Calculated properties

With PBEsol, we obtain for Cr<sub>2</sub>Rh<sub>3</sub> [I4/mmm, No. 139] a calculated E<sub>g</sub> of 0.00 eV.

With vdW-DF-cx, we obtain for PtNi2Cu2Al5 [P4mm] a calculated E<sub>g</sub> of 0.00 eV.

With HSE06, we obtain for Hf2SnGeO8 [Cmmm] a calculated E<sub>g</sub> of 3.74 eV.

Calculations on Sc<sub>3</sub>Ga<sub>3</sub>WO<sub>12</sub> [R3, No. 146] (in the Sc<sub>3</sub>In<sub>3</sub>WO<sub>12</sub> lattice) with r2SCAN yield a calculated E<sub>g</sub> of 3.50 eV.

With HSE06, we obtain for Nb6Mg3Ag [Amm2] (on the lattice of Nb6AgHg3) a calculated E<sub>g</sub> of 0.00 eV.

With HSE06, we obtain for BaCuGa<sub>3</sub> [I4mm, No. 107] (+2.4% equibiaxial strain in (001)) a calculated E<sub>g</sub> of 0.00 eV.

With r2SCAN, we obtain for PdNiSi<sub>2</sub> [P2<sub>1</sub>/m, No. 11] (P = 6 GPa) a calculated E<sub>g</sub> of 0.00 eV.

Calculations on VMo<sub>3</sub>B<sub>4</sub> [Cmc2<sub>1</sub>, No. 36] (Cmc21 chemical order, 50% hetero-pairs) with PBEsol yield a calculated E<sub>g</sub> of 0.00 eV.

With PBEsol, we obtain for InBP<sub>2</sub> [P3m1, No. 156] (-1.5% equibiaxial strain in (0001)) a calculated E<sub>g</sub> of 0.00 eV.

Calculations on CuFeBi [P4/nmm, No. 129] (uniaxial strain ∥ [001]: -0.8%) with HISS yield a calculated E<sub>g</sub> of 0.00 eV.

Calculations on TiTaRu<sub>2</sub>Ga<sub>4</sub> [P4mm, No. 99] with AM05 yield a calculated E<sub>g</sub> of 0.00 eV.

Calculations on HfSnS<sub>3</sub>Se [Cm, No. 8] with r2SCAN+D3(BJ) (remark: doubtful: the gap is so narrow that the bands may be crossed or inverted) yield a calculated E<sub>g</sub> of 0.14 eV.